Task: estimate the BLYP+D3(BJ) result for a Cs2GeBr6(111) slab in Fm-3m, No. 225 (slab thickness = 12.3 Å).
Answer: calculated band gap 1.16 eV

Task: estimate the mTASK result for PbF3 in Fm-3m, No. 225.
Answer: calculated band gap 3.42 eV